Computed values

Formula, Functional, Remark, Result
the reaction Ta(CH2)(CH3)2Cl2* → Ta(CH3)2Cl2* + CH2* on N-terminated ε-TaN(10-11), harmonic transition-state theory on rev-vdW-DF2, this method missed its lab check on barriers, "log10 of the forward rate constant in s⁻¹ (200 °C) 7.2; log10 of the forward rate constant in s⁻¹ (300 °C) 8.3; log10 of the forward rate constant in s⁻¹ (400 °C) 9.0; log10 of the backward rate constant in s⁻¹ (300 °C, per site at unit coverages) 4.3"
reaction Al(CH3CH(CH2)CH3)(N(CH3)2)* → Al(N(CH3)2)* + CH3CH(CH2)CH3* on Al-terminated γ-TiAl(110), harmonic transition-state theory on RPBE//rev-vdW-DF2, -, "log10 of the forward rate constant in s⁻¹ (200 °C) 3.7; log10 of the forward rate constant in s⁻¹ (300 °C) 5.3; log10 of the forward rate constant in s⁻¹ (400 °C) 6.4; log10 of the backward rate constant in s⁻¹ (300 °C, per site at unit coverages) 11.6"
the reaction TaBr* + H* → Ta* + HBr* on Al-terminated Al3Ta(110), harmonic transition-state theory on optB88-vdW//rev-vdW-DF2, the same calculation in rev-vdW-DF2 missed its lab check on barriers; a lower minimum lies just before the saddle, "log10 of the forward rate constant in s⁻¹ (200 °C, per site at unit coverages) -9.0; log10 of the forward rate constant in s⁻¹ (300 °C, per site at unit coverages) -5.1; log10 of the forward rate constant in s⁻¹ (400 °C, per site at unit coverages) -2.4"
the reaction MoHO2I* + H* → MoO2I* + H2* on Mo(110), harmonic transition-state theory on rev-vdW-DF2, "this method missed its lab check on barriers; only an estimate, as no saddle converged", "log10 of the forward rate constant in s⁻¹ (200 °C, per site at unit coverages) 1.0; log10 of the forward rate constant in s⁻¹ (300 °C, per site at unit coverages) 3.5; log10 of the forward rate constant in s⁻¹ (400 °C, per site at unit coverages) 5.2"
reaction Ti(N(CH3)2)2(CH3)Cl* → Ti(N(CH3)2)2Cl* + CH3* on Al-terminated Al3Ti(110), harmonic transition-state theory on RPBE//rev-vdW-DF2, -, "log10 of the forward rate constant in s⁻¹ (200 °C) 10.0; log10 of the forward rate constant in s⁻¹ (300 °C) 10.6; log10 of the forward rate constant in s⁻¹ (400 °C) 11.0; log10 of the backward rate constant in s⁻¹ (300 °C, per site at unit coverages) 3.2"
the reaction cyclo[CH(SiCl2)CHCHCHCH]* → cyclo[CH(SiCl)CHCHCHCH]* + Cl* on Si-terminated NbSi2(10-12), harmonic transition-state theory on RPBE//rev-vdW-DF2, -, "log10 of the forward rate constant in s⁻¹ (200 °C) 11.4; log10 of the forward rate constant in s⁻¹ (300 °C) 11.6; log10 of the forward rate constant in s⁻¹ (400 °C) 11.8; log10 of the backward rate constant in s⁻¹ (300 °C, per site at unit coverages) 7.5"
the reaction CH2N* → HCN* + H* on Ru/Si-terminated CsCl-type RuSi(110), harmonic transition-state theory on r²SCAN+rVV10//rev-vdW-DF2, the same calculation in rev-vdW-DF2 missed its lab check on barriers, "log10 of the forward rate constant in s⁻¹ (200 °C) -1.9; log10 of the forward rate constant in s⁻¹ (300 °C) 0.7; log10 of the forward rate constant in s⁻¹ (400 °C) 2.6; log10 of the backward rate constant in s⁻¹ (300 °C, per site at unit coverages) 8.1"
Mo(HCl)NCl₂* → MoNCl₂* + HCl* on the Mo/N-terminated β-Mo₂N(001) surface, harmonic transition-state theory on r²SCAN+rVV10//rev-vdW-DF2, the same calculation in rev-vdW-DF2 missed its lab check on barriers; a bond is so stretched that an adsorbate may be little more than its pieces, log10 of the forward rate constant in s⁻¹ (200 °C) 11.4; log10 of the forward rate constant in s⁻¹ (300 °C) 11.7; log10 of the forward rate constant in s⁻¹ (400 °C) 11.8
the reaction CCHO* + O* → CCO* + OH* on Ru(10-15), harmonic transition-state theory on rev-vdW-DF2, this method missed its lab check on barriers, "log10 of the forward rate constant in s⁻¹ (200 °C, per site at unit coverages) -8.4; log10 of the forward rate constant in s⁻¹ (300 °C, per site at unit coverages) -4.6; log10 of the forward rate constant in s⁻¹ (400 °C, per site at unit coverages) -1.9; log10 of the backward rate constant in s⁻¹ (300 °C, per site at unit coverages) -1.3"
elementary step WF₃* + * → WF₂* + F* on tetragonal WSi₂(112) with Si termination, harmonic transition-state theory on RPBE//rev-vdW-DF2, further bonds break past the saddle, "log10 of the forward rate constant in s⁻¹ (200 °C) 12.8; log10 of the forward rate constant in s⁻¹ (300 °C) 12.8; log10 of the forward rate constant in s⁻¹ (400 °C) 12.8; log10 of the backward rate constant in s⁻¹ (300 °C, per site at unit coverages) -1.7"
elementary step C₂H₅* + * → C₂H₄* + H* on tetragonal MoSi₂(112) with Si termination, harmonic transition-state theory on r²SCAN+rVV10//rev-vdW-DF2, the same calculation in rev-vdW-DF2 missed its lab check on barriers, "log10 of the forward rate constant in s⁻¹ (200 °C) -6.6; log10 of the forward rate constant in s⁻¹ (300 °C) -3.2; log10 of the forward rate constant in s⁻¹ (400 °C) -0.8; log10 of the backward rate constant in s⁻¹ (300 °C, per site at unit coverages) -1.1"
the reaction Rh(CH2CHCHCH2)* → Rh* + CH2CHCHCH2* on Rh(111), harmonic transition-state theory on r²SCAN+rVV10//rev-vdW-DF2, the same calculation in rev-vdW-DF2 missed its lab check on barriers; the saddle has no imaginary mode on a rigid slab; the slab's lower magnetic state isn't used, "log10 of the forward rate constant in s⁻¹ (200 °C) 8.3; log10 of the forward rate constant in s⁻¹ (300 °C) 8.9; log10 of the forward rate constant in s⁻¹ (400 °C) 9.4; log10 of the backward rate constant in s⁻¹ (300 °C, per site at unit coverages) 10.2"